Computed values

| crystal | case | method | remark | result |
|---|---|---|---|---|
| F interstitial in an electrode/dielectric/electrode stack of (001)-oriented monoclinic HfO2 between Ti3AlC(001) | 2.0 Å from the electrode's outer plane at interface 1, 7.5×10¹³ per cm² | r²SCAN | one site in one model; not checked against measurements | E^f at EF of the metal electrode, vs. F2 molecules -5.15 eV |
| an O vacancy in a stack of amorphous ZrO2 between TiN(001) electrodes | 2.3 Å from the electrode's outer plane at interface 2, at a site bonded to 1 Ti + 3 Zr, 8.6×10¹³ per cm² | PBEsol | one site in one model; the defect moves or rebonds away from this site; includes a wider rearrangement of the stack; not checked against measurements | E^f at EF of the metal electrode, vs. O2 molecules 5.22 eV; energy to transfer this site's O into an inner interstitial site of the electrode (negative if energetically favourable) 6.77 eV; E_scav(O), this site → pre-existing V_N in the electrode (negative = exothermic) 0.91 eV; energy to move O from this site to the nearer interface (negative if favorable) 1.01 eV |
| O vacancy in a stack of orthorhombic Hf0.5Zr0.5O2 between W(001) electrodes | 2.0 Å from the electrode's outer plane at interface 1, at a site bonded to 2 Hf + 1 W, 7.5×10¹³ per cm² | LAK | one site in one model; not checked against measurements | E^f at EF of the metal electrode, vs. O2 molecules 5.70 eV; energy to transfer this site's O into an inner interstitial site of the electrode (negative if energetically favourable) 5.70 eV; energy to move O from this site to the nearer interface (negative if favorable) 0.94 eV |
| Al on Ta's site in a stack of amorphous HfO2 between TaN(001) electrodes | in the electrode's outer plane at interface 1, at a site bonded to 5 N + 1 O, 8.0×10¹³ per cm² | r²SCAN | one site in one model; not checked against measurements | formation energy at the electrode's Fermi level (against fcc Al and bcc Ta) -0.32 eV |
| O vacancy in an Mo(110)/amorphous Al2O3/Mo(110) stack with 6.2 more O per nm² | 1.2 Å from the electrode's outer plane at interface 1, at a site bonded to 1 Al + 3 Mo, 8.9×10¹³ per cm² | r²SCAN | one site in one model; not checked against measurements | E^f at EF of the metal electrode, vs. O2 molecules 3.91 eV; energy to transfer this site's O into an inner interstitial site of the electrode (negative if energetically favourable) 2.77 eV; energy to move O from this site to the nearer interface (negative if favorable) -0.86 eV |
| single missing O atom in a stack of amorphous HfO2 between two TiN(111) electrodes with 5.2 further O atoms per nm² | 5.5 Å from the electrode's outer plane at interface 1, in the amorphous HfO2, at a site bonded to 4 Hf, 8.6×10¹³ per cm² | LAK | one site in one model; includes a wider rearrangement of the stack; not checked against measurements | E^f at EF of the metal electrode, vs. O2 molecules 5.28 eV; energy to transfer this site's O into an inner interstitial site of the electrode (negative if energetically favourable) 6.66 eV; E_scav(O), this site → pre-existing V_N in the electrode (negative = exothermic) 0.49 eV; energy to move O from this site to the nearer interface (negative if favorable) -0.65 eV |
| interstitial O in a stack of amorphous Al2O3 between W(110) electrodes with 6.2 more O per nm² | 8.6 Å from the electrode's outer plane at interface 1, in the amorphous Al2O3, 8.8×10¹³ per cm² | LAK | one site in one model; includes a wider rearrangement of the stack; a lone defect's would differ; only one void was searched; not checked against measurements | E^f at EF of the metal electrode, vs. O2 molecules -3.91 eV |
| oxygen vacancy in Ru(0001)/a-Al2O3/Ru(0001) stack | 2.2 Å from the electrode's outer plane at interface 2, at a site bonded to 2 Al + 1 Ru, 10.5×10¹³ per cm² | LAK | one site in one model; far spins add noise; not checked against measurements | E^f at EF of the metal electrode, vs. O2 molecules 4.30 eV; energy to transfer this site's O into an inner interstitial site of the electrode (negative if energetically favourable) 5.32 eV; energy to move O from this site to the nearer interface (negative if favorable) 1.17 eV |
| interstitial H in a metal/insulator/metal stack of amorphous SiO2 between Ru(0001) electrodes, with 1.1 more O per nm² | 9.7 Å from the electrode's outer plane at interface 1, in the amorphous SiO2, 10.5×10¹³ per cm² | HSE06 | one site in one model; a lone defect's would differ; includes a false magnetism of the electrode; far spins add noise; only one void was searched; not checked against measurements | E^f at EF of the metal electrode, vs. H2 molecules 1.75 eV |
| oxygen vacancy in Ru(0001)/a-HfO2/Ru(0001) stack | 2.2 Å from the electrode's outer plane at interface 1, at a site bonded to 3 Hf + 1 Ru, 10.5×10¹³ per cm² | LAK | one site in one model; includes a wider rearrangement of the stack; far spins add noise; not checked against measurements | E^f at EF of the metal electrode, vs. O2 molecules 3.82 eV; energy to transfer this site's O into an inner interstitial site of the electrode (negative if energetically favourable) 4.91 eV; energy to move O from this site to the nearer interface (negative if favorable) 0.35 eV |
| N on O's site in a stack of amorphous HfO2 and amorphous SiO2 between TiN(001) electrodes with 1.7 more O per nm² | 2.0 Å from the electrode's outer plane at interface 1 (with the amorphous HfO2), at a site bonded to 2 Hf + 1 Ti, 8.6×10¹³ per cm² | LAK | one site in one model; not checked against measurements | formation energy at the metal gate Fermi level, chemical potentials from N2 and O2 molecules 3.39 eV |
| La_Hf in the TaC(001)–m-HfO2(001)–TaC(001) capacitor stack | 8.4 Å from the electrode's outer plane at interface 1, in the monoclinic HfO2, at a site bonded to 7 O, 7.5×10¹³ per cm² | r²SCAN | one site in one model; not checked against measurements | formation energy at the electrode Fermi level, referenced to dhcp La and hcp Hf 0.18 eV |
| C on O's site in a stack of orthorhombic Hf0.5Zr0.5O2 between TiN(111) electrodes with 5.6 more O per nm² | 1.4 Å from the electrode's outer plane at interface 2, at a site bonded to 3 Ti + 1 Zr, 6.3×10¹³ per cm² | HSE06 | one site in one model; run without spin; not checked against measurements | E^f(EF = EF,electrode) with atomic chemical potentials μ from graphite and molecular O2 4.08 eV |
| O_i defect in a TiN(001)/a-SiO2/TiN(001) capacitor stack with an added O areal density of 1.7 nm⁻² | 1.8 Å from the electrode's outer plane at interface 2, 8.6×10¹³ per cm² | PBEsol | one site in one model; not checked against measurements | E^f at EF of the metal electrode, vs. O2 molecules -3.86 eV |
| Pt(111)/m-HfO2(010)/Pt(111) stack with an interstitial H | 3.8 Å inside the electrode from interface 1, 9.4×10¹³ per cm² | HSE06 | one site in one model; only metastable here; run without spin; not checked against measurements | E^f at EF of the metal electrode, vs. H2 molecules 0.18 eV |
| C on O's site in a stack of amorphous HfO2 between W(110) electrodes with 6.2 more O per nm² | 1.0 Å from the electrode's outer plane at interface 1, at a site bonded to 1 Hf + 2 W, 8.8×10¹³ per cm² | PBEsol | one site in one model; not checked against measurements | E^f(EF = EF,electrode) with atomic chemical potentials μ from graphite and molecular O2 4.13 eV |